Computed values

PbHfO3 in R3c by the Wannier-Mott model (on r2SCAN's masses and permittivity) => binding energy of the exciton by the Wannier-Mott model 0.119 eV, radius of the exciton by the Wannier-Mott model 10.9 Å
ZrNBr (zirconium nitride bromide) in #59 by the Wannier-Mott model (on r2SCAN's masses and permittivity) => binding energy of the exciton by the Wannier-Mott model 0.173 eV, radius of the exciton by the Wannier-Mott model 8.0 Å